Simulation summary

Q: What does r²SCAN+rVV10 give for one H2 molecule in porous organosilicate glass (SiCOH) with a CH3:Si ratio of 2:3 (Si27C18O45H54 model) (at one cell's bottleneck, centred 2.85 Å from the nearest atom of the undisturbed glass, closest contact H to H 2.73 Å) (remark: not checked against measurements; the glass is a bond-switching model; the gas only turns or shifts at the saddle; a lower path may be missing; the top is approximate, as no saddle converged)?
A: The barrier to permeation (highest point of the easiest path through the glass, relative to the free gas) is -0.04 eV, the barrier to diffusion (highest point of the easiest path through the glass, relative to the lowest site) is 0.06 eV and the zero-point correction to the barrier to permeation is 0.03 eV.

Q: What does rev-vdW-DF2 on r²SCAN+rVV10 geometries give for one He atom in Si40C44H60 model of a-SiC:H at 42 at% H (at one cell's bottleneck, centred 1.22 Å from the nearest atom of the undisturbed glass, closest contact He to H 2.04 Å) (remark: not checked against measurements; the glass is a bond-switching model)?
A: The barrier to permeation (highest point of the easiest path through the glass, relative to the free gas) is 0.31 eV and the barrier to diffusion (highest point of the easiest path through the glass, relative to the lowest site) is 0.35 eV.

Task: estimate the r²SCAN+rVV10 result for one CH4 molecule in SiO2 (amorphous) (remark: not checked against measurements; a learned potential made the glass).
Answer: barrier to permeation (highest point of the easiest path through the glass, relative to the free gas, median over 5 cells) 1.43 eV, barrier to permeation with zero-point energy (highest point of the easiest path through the glass, relative to the free gas, median over 5 cells) 1.57 eV, barrier to diffusion (highest point of the easiest path through the glass, relative to the lowest site, median over 5 cells) 1.72 eV and barrier to diffusion with zero-point energy (highest point of the easiest path through the glass, relative to the lowest site, median over 5 cells) 1.80 eV

Q: What does rev-vdW-DF2 on r²SCAN+rVV10 geometries give for one H2O molecule in amorphous Si28B6P4O75 (BPSG, 3 B : 2 P : 14 Si) (remark: not checked against measurements; the glass is a bond-switching model; in some cells a lower path may be missing)?
A: The barrier to permeation (highest point of the easiest path through the glass, relative to the free gas, median over 5 cells) is 0.11 eV and the barrier to diffusion (highest point of the easiest path through the glass, relative to the lowest site, median over 5 cells) is 0.87 eV.

Q: What does rev-vdW-DF2 on r²SCAN+rVV10 geometries give for one Ar atom in a-SiO2 with OH:Si = 1:6 (Si36O75H6 cell) (at one cell's bottleneck, in a ring of 10 Si and 10 O atoms, centred 0.64 Å from the nearest atom of the undisturbed glass, closest contact Ar to H 2.32 Å) (remark: not checked against measurements; the glass is a bond-switching model)?
A: The barrier to permeation (highest point of the easiest path through the glass, relative to the free gas) is 1.81 eV and the barrier to diffusion (highest point of the easiest path through the glass, relative to the lowest site) is 2.05 eV.

Q: What does rev-vdW-DF2 on r²SCAN+rVV10 geometries give for one NO molecule in CH2-bridged OSG (SiCOH) with CH2 at 25% of the bridging sites (modeled as Si32C16O48H32) (remark: not checked against measurements; the glass is a bond-switching model; the search can miss sites where the gas takes an electron or reacts)?
A: The barrier to permeation (highest point of the easiest path through the glass, relative to the free gas, median over 5 cells) is 0.47 eV.

Task: estimate the r²SCAN+rVV10 result for one N2 molecule in Ta2O5 (amorphous) (remark: not checked against measurements; a learned potential made the glass; in some cells a lower path may be missing, or what the saddle joins is unconfirmed, or the top is approximate, as no saddle converged).
Answer: barrier to permeation (highest point of the easiest path through the glass, relative to the free gas, median over 5 cells) 2.58 eV, barrier to permeation with zero-point energy (highest point of the easiest path through the glass, relative to the free gas, median over 5 cells) 2.65 eV, barrier to diffusion (highest point of the easiest path through the glass, relative to the lowest site, median over 5 cells) 2.47 eV and barrier to diffusion with zero-point energy (highest point of the easiest path through the glass, relative to the lowest site, median over 5 cells) 2.47 eV

Task: estimate the rev-vdW-DF2 on r²SCAN+rVV10 geometries result for one NH3 molecule in H12Si108 model of a-Si:H with 10% H (at one cell's bottleneck, in a ring of 12 Si atoms, centred 2.25 Å from the nearest atom of the undisturbed glass, closest contact H to H 1.79 Å) (remark: not checked against measurements; a learned potential made the glass; bonds of the glass change; for the intact gas, which may also react with the glass; another electronic state may be lower; a lower path may be missing).
Answer: barrier to permeation (highest point of the easiest path through the glass, relative to the free gas) 2.50 eV

Q: What does rev-vdW-DF2 on r²SCAN+rVV10 geometries give for one H2O molecule in SiOCN glass (H atomic fraction 11%, model stoichiometry Si40O40N18C10H14) (at one cell's bottleneck, in a ring of 10 Si, 3 C, 2 N and 5 O atoms, centred 2.29 Å from the nearest atom of the undisturbed glass, closest contact H to O 1.59 Å) (remark: not checked against measurements; the glass is a bond-switching model; for the intact gas, which may also react with the glass)?
A: The barrier to permeation (highest point of the easiest path through the glass, relative to the free gas) is 0.27 eV and the barrier to diffusion (highest point of the easiest path through the glass, relative to the lowest site) is 0.97 eV.

Q: What does PBE0-D3(BJ) on r²SCAN+rVV10 geometries give for one H2 molecule in SiBCN glass (H atomic fraction 8%, model stoichiometry Si28B24N54C8H10) (remark: not checked against measurements; the glass is a bond-switching model; for the intact gas, which may also react with the glass)?
A: The barrier to permeation (highest point of the easiest path through the glass, relative to the free gas, median over 5 cells) is 0.27 eV and the barrier to diffusion (highest point of the easiest path through the glass, relative to the lowest site, median over 5 cells) is 0.46 eV.

Task: estimate the PBE0-D3(BJ) on r²SCAN+rVV10 geometries result for one Ar atom in amorphous Al2SiO5 (at one cell's bottleneck, in a ring of 4 Al, 2 Si and 6 O atoms, centred 1.96 Å from the nearest atom of the undisturbed glass, closest contact Ar to O 2.55 Å) (remark: not checked against measurements; a learned potential made the glass; bonds of the glass change).
Answer: barrier to permeation (highest point of the easiest path through the glass, relative to the free gas) 2.69 eV and barrier to diffusion (highest point of the easiest path through the glass, relative to the lowest site) 2.34 eV

Q: What does r²SCAN+rVV10 give for one He atom in 7 at.% F-doped silica glass (SiOF) modeled as Si36F8O68 (at one cell's bottleneck, in a ring of 9 Si and 9 O atoms, centred 1.73 Å from the nearest atom of the undisturbed glass, closest contact He to F 2.23 Å) (remark: not checked against measurements; the glass is a bond-switching model)?
A: The barrier to permeation (highest point of the easiest path through the glass, relative to the free gas) is 0.27 eV, the barrier to diffusion (highest point of the easiest path through the glass, relative to the lowest site) is 0.31 eV and the zero-point correction to the barrier to permeation is 0.04 eV.

Q: What does rev-vdW-DF2 on r²SCAN+rVV10 geometries give for one Kr atom in Al2O3 (amorphous) (at one cell's bottleneck, in a ring of 5 Al and 5 O atoms, centred 1.22 Å from the nearest atom of the undisturbed glass, closest contact Kr to O 2.44 Å) (remark: not checked against measurements; a learned potential made the glass; bonds of the glass change)?
A: The barrier to permeation (highest point of the easiest path through the glass, relative to the free gas) is 5.53 eV and the barrier to diffusion (highest point of the easiest path through the glass, relative to the lowest site) is 3.35 eV.

Q: What does r²SCAN+rVV10 give for one NH3 molecule in C96H54 model of a-C:H at 36 at% H (at one cell's bottleneck, in a ring of 27 C atoms, centred 1.45 Å from the nearest atom of the undisturbed glass, closest contact H to H 1.68 Å) (remark: not checked against measurements; the glass is a bond-switching model; for the intact gas, which may also react with the glass)?
A: The barrier to permeation (highest point of the easiest path through the glass, relative to the free gas) is 1.53 eV, the barrier to diffusion (highest point of the easiest path through the glass, relative to the lowest site) is 1.64 eV and the zero-point correction to the barrier to permeation is 0.12 eV.

Task: estimate the r²SCAN+rVV10 result for one N2 molecule in organosilica glass (SiCOH) with equimolar CH3 and Si (model composition Si22C22O33H66) (at one cell's bottleneck, centred 1.94 Å from the nearest atom of the undisturbed glass, closest contact N to H 2.44 Å) (remark: not checked against measurements; the glass is a bond-switching model; what the saddle joins is unconfirmed; a lower path may be missing; the top is approximate, as no saddle converged).
Answer: barrier to permeation (highest point of the easiest path through the glass, relative to the free gas) 0.20 eV, barrier to diffusion (highest point of the easiest path through the glass, relative to the lowest site) 0.42 eV and zero-point correction to the barrier to permeation 0.03 eV

Task: estimate the r²SCAN+rVV10 result for one Xe atom in SiN:H (amorphous, H content 20 at.%, model Si44N62H26) (at one cell's bottleneck, in a ring of 7 Si and 7 N atoms, centred 1.38 Å from the nearest atom of the undisturbed glass, closest contact Xe to H 2.28 Å) (remark: not checked against measurements; the glass is a bond-switching model; bonds of the glass change).
Answer: barrier to permeation (highest point of the easiest path through the glass, relative to the free gas) 6.35 eV and zero-point correction to the barrier to permeation 0.02 eV